DFT results

formula & space group & functional & result & experiment \\
\hline
NbMoO$_{4}$ & P2$_{1}$, No. 4 & r2SCAN & density ρ 6.14 g/cm3; ΔE vs. competing phases 32 meV per atom; cohesive energy of the solid 6.35 eV atom⁻¹ & - \\
Ti$_{3}$NbC$_{2}$N$_{2}$ & R$\bar{3}$m, No. 166 & PBEsol & density ρ 6.05 g/cm3; ΔE vs. competing phases 21 meV per atom; N(E$_{F}$) 0.37 per eV per atom & - \\
LaTiTaO$_{6}$ & P$\bar{3}$1m, No. 162 & r2SCAN & density ρ 6.26 g/cm3; ΔE vs. competing phases 59 meV per atom; cohesive energy of the solid 7.15 eV atom⁻¹ & - \\
Ni$_{6}$TeO$_{8}$ & Fm$\bar{3}$m, No. 225 & r2SCAN+U & density ρ 6.50 g/cm3; ΔE vs. competing phases 234 meV per atom & - \\
trititanium aluminide (Ti$_{3}$Al) & P6$_{3}$/mmc, No. 194 & r2SCAN & density ρ 4.28 g/cm3; ΔE vs. competing phases -41 meV per atom; cohesive energy of the solid 4.70 eV atom⁻¹; N(E$_{F}$) 0.53 per eV per atom & density 4.2 g/cm³ \\
CdSn$_{4}$Te$_{5}$ & I4/m, No. 87 & r2SCAN+rVV10 & density ρ 6.60 g/cm3; ΔE vs. competing phases 26 meV per atom; cohesive energy of the solid 3.08 eV atom⁻¹; N(E$_{F}$) 0.07 per eV per atom & - \\
AgAuSc$_{2}$O$_{4}$ & Pmmn, No. 59 & r2SCAN & density ρ 6.91 g/cm3; ΔE vs. competing phases 2 meV per atom; cohesive energy of the solid 5.69 eV atom⁻¹ & - \\
Sc$_{2}$Ta$_{2}$W$_{3}$Re$_{2}$ & I4mm, No. 107 & r2SCAN+rVV10 & density ρ 15.11 g/cm3; ΔE vs. competing phases 247 meV per atom; cohesive energy of the solid 7.34 eV atom⁻¹; N(E$_{F}$) 1.00 per eV per atom & - \\
KLiY$_{2}$Ge$_{2}$S$_{6}$ & P$\bar{1}$, No. 2 & r2SCAN+rVV10 & density ρ 3.21 g/cm3; ΔE vs. competing phases 95 meV per atom; cohesive energy of the solid 4.63 eV atom⁻¹ & - \\
Li$_{4}$Zn$_{3}$S$_{5}$ & R3m, No. 160 & r2SCAN & density ρ 2.98 g/cm3; ΔE vs. competing phases 30 meV per atom; cohesive energy of the solid 3.34 eV atom⁻¹ & - \\
Mg$_{4}$W$_{3}$Mo$_{2}$N$_{10}$H$_{2}$ & P6$_{3}$/mmc, No. 194 & r2SCAN+rVV10 & density ρ 8.42 g/cm3; ΔE vs. competing phases 2 meV per atom; cohesive energy of the solid 5.62 eV atom⁻¹ & - \\
hafnium monosilicide (HfSi) & Cmcm, No. 63 & PBEsol & density ρ 10.32 g/cm3; N(E$_{F}$) 0.23 per eV per atom & HfSi (FeB type, Pnma): density 10.27 g/cm³ \\
YZr$_{2}$Ta$_{3}$C$_{6}$ & C2/m, No. 12 & r2SCAN & density ρ 9.93 g/cm3; ΔE vs. competing phases 6 meV per atom; cohesive energy of the solid 7.87 eV atom⁻¹; N(E$_{F}$) 0.24 per eV per atom & - \\
Bi$_{3}$SbS$_{6}$ & P2$_{1}$/m, No. 11 & r2SCAN+D4 & density ρ 6.02 g/cm3; ΔE vs. competing phases 22 meV per atom & - \\
Ag2AuF & R3m & r2SCAN & density ρ 11.58 g/cm3; ΔE vs. competing phases -4 meV per atom; N(E$_{F}$) 0.16 per eV per atom & - \\
ThSiO & Cmcm & r2SCAN & density ρ 8.46 g/cm3; cohesive energy of the solid 6.88 eV atom⁻¹; N(E$_{F}$) 0.149 per eV per atom & - \\
Hf12Re5Os4Au5 & Cmmm & r2SCAN & density ρ 17.43 g/cm3; ΔE vs. competing phases 21 meV per atom; cohesive energy of the solid 6.87 eV atom⁻¹; N(E$_{F}$) 0.26 per eV per atom & - \\
Ni$_{3}$Cu$_{6}$Ag$_{2}$Au$_{2}$Al$_{6}$ & I4/mmm, No. 139 & r2SCAN & density ρ 8.79 g/cm3; ΔE vs. competing phases 31 meV per atom & - \\
NaW2Si5P7 & P2/m & r2SCAN & density ρ 4.27 g/cm3; cohesive energy of the solid 4.55 eV atom⁻¹ & - \\
BaTi$_{3}$SbAs$_{3}$ & Fmmm, No. 69 & r2SCAN+rVV10 & density ρ 5.99 g/cm3; ΔE vs. competing phases 87 meV per atom; cohesive energy of the solid 4.65 eV atom⁻¹; N(E$_{F}$) 0.44 per eV per atom & - \\
LuSc2WRu4 & P4/mmm & r2SCAN & density ρ 10.79 g/cm3; ΔE vs. competing phases -8 meV per atom; cohesive energy of the solid 6.19 eV atom⁻¹; N(E$_{F}$) 0.27 per eV per atom & - \\
Mo$_{4}$As$_{3}$S$_{8}$ & P$\bar{3}$, No. 147 & vdW-DF-cx & density ρ 4.83 g/cm3; ΔE vs. competing phases 23 meV per atom & - \\
RbIrGa$_{4}$Ge$_{2}$ & P4/mmm, No. 123 & r2SCAN & density ρ 7.30 g/cm3; ΔE vs. competing phases 75 meV per atom; cohesive energy of the solid 3.60 eV atom⁻¹; N(E$_{F}$) 0.36 per eV per atom & - \\
Li4Ca3Si2N6 & C2/c & r2SCAN & density ρ 2.88 g/cm3; ΔE vs. competing phases 14 meV per atom; cohesive energy of the solid 4.52 eV atom⁻¹ & - \\